GGA-PBEsol gives the band of the bend of OH bonded to Si (the higher in wavenumber of 2 such; one mode per cell) at the reacting site after the step O-H* + SiMe3(OEt) → O-SiMe2(OEt)* + CH4 on α-cristobalite SiO2(101) with 4.9 single silanols per nm² (1.6 nm² cell) (remark: not checked against measurements; the product may have lower forms; rough, from few k-points) an IR intensity per cell summed over both in-plane directions of 86 km/mol. r2SCAN+rVV10 predicts that the band of the antisymmetric C-H stretch of CH3 bonded to N (the higher in wavenumber of 2 such; 3 modes per cell) at the reacting site after the step N-H* + Hf(NEtMe)4 → N-Hf(NEtMe)3* + HNEtMe on Si(100)-(2×1) surface made up of H–Si–Si–NH2 dimers with all NH2 groups on one side of the row (simulation cell of 1.2 nm²) (remark: not checked against measurements; the product may have lower forms) has an infrared intensity per cell for polarization perpendicular to the surface of 16 km/mol. GGA-PBEsol predicts that the band of the bend of OH bonded to Ga and In (one mode per cell) at the reacting site before the step O-H* + TiCl4 → O-TiCl3* + HCl on a-InGaZnO4 terminated by OH at an areal density of 6.9 nm⁻² (simulation cell of 1.2 nm²) (remark: not checked against measurements; one small patch, and a learned potential made the glass; rough, from few k-points) has an IR intensity per cell summed over both in-plane directions of 140 km/mol.